Simulation summary

PBEsol on r2SCAN geometries gives substitutional Ru on the Ni site in Ni2Si (dinickel silicide) (Pnma) (the lowest of the inequivalent sites, rich limits set by the pure elements or spontaneous vacancies, ignoring other compounds) (remark: not checked against measurements) a Ru impurity formation energy in the Ni-rich limit, referenced to bulk Ru of 0.22 eV and a Ru impurity formation energy in the Si-rich limit, referenced to bulk Ru of -0.72 eV.
PBEsol predicts that NaCl-type GaN with 25% Mg and 8.33% W substitution on the cation sublattice (stress-free, one quasi-random Ga32Mg12W4N48 cell) (remark: the same calculation in r2SCAN+rVV10 missed its lab check) has a relative energy with respect to the wurtzite phase of 365.6 meV per formula unit.
harmonic transition-state theory on RPBE//rev-vdW-DF2 predicts that the reaction RhCp(CO)2* → RhCp(CO)* + CO* on Rh(211) precovered with 7.9 O per nm² (1.78 nm² cell) (remark: the barrier may be too high, as the path starts above the reactants' lowest state; the layer rearranges into a higher form than its reference, and a lower one may exist; may be too fast, as any rise to the separated fragments isn't counted) has a common logarithm of the reaction probability per surface collision from the gas phase at 300 °C, layer blocking not included of -15.6.
HSE06 on r2SCAN geometries predicts that GaSb (F-43m) with Zn on 6.25% of the Ga sites (1.1×10²¹ cm⁻³) (periodic array of neutral dopants, at the undoped r2SCAN+rVV10 lattice, no spin-orbit coupling) (remark: this method missed its lab check) has an increase in the optical absorption threshold energy of 0.682 eV, a hole optical effective mass of 0.348 m_0 and a plasma energy Ep without background dielectric screening of 2.09 eV.
transition-state theory on rev-vdW-DF2//r2SCAN+rVV10 gives the reaction O-H* + SiH3(NiPr2) → O-SiH3* + HNiPr2 (first ligand exchange) on hydroxylated MgO(111), with 13.1 bridging OH per nm² (0.91 nm² cell) (remark: r2SCAN+rVV10 missed its lab check on barriers; a higher saddle may lie on the way; a lower path may exist) a log10 of the first-order rate constant in s⁻¹ for barrier crossing from the adsorbed state at 100 °C of 1.8, a log10 of the first-order rate constant in s⁻¹ for barrier crossing from the adsorbed state at 200 °C of 3.8, a log10 of the first-order rate constant in s⁻¹ for barrier crossing from the adsorbed state at 300 °C of 5.1 and a log10 of the first-order rate constant in s⁻¹ for barrier crossing from the adsorbed state at 400 °C of 6.0.
r2SCAN on HSE06 geometries gives the Ga–Ti complex (Ga_Zr–Ti_Zr) in monoclinic zirconium dioxide (P2_1/c) (charge 0, spin 1/2, about C1 symmetry) (remark: a lower, rearranged state exists) a total spin population on the Ga atoms of 0.00 electrons, a total spin population on the O atoms of 1.05 electrons, a total spin population on the Ti atoms of -0.04 electrons and a total spin population on the Zr atoms of -0.01 electrons.
B3LYP-D4/C-PCM with no outer waters predicts that [Y(C2O4)2(H2O)4]- in aqueous media (dodecahedral, singlet, ligand bound by 4 carboxyl O; ligand, in any protonation state: oxalate) has a bond distance d(O–H) for the H with the most positive atomic charge of 0.970 Å, a vibrational ZPE of 386.5 kJ/mol and a number of atoms coordinated to Y of 8.
LAK on r2SCAN geometries predicts that a Zn atom (bonded to 5 O; 3.19 Å from the defect) at interstitial H (charge -1; as H on metal; nearest metals Ga at 1.7 Å, Ga at 1.8 Å, Ga at 2.7 Å, Ga at 2.9 Å and Zn at 3.2 Å) in non-crystalline In–Ga–Zn oxide with [In]:[Ga]:[Zn] = 1:4:1 (remark: such values missed their lab check; a learned potential made the glass; usually not the lowest form at this charge) has a zinc-67 quadrupolar coupling C_Q of 16.4 MHz.